First-principles data

Crystal	Symmetry	Functional	ΔH_f [eV per atom]
RbCsPb₂As₂	C2/m	SevenNet-l3i5 (machine-learned potential)	-0.36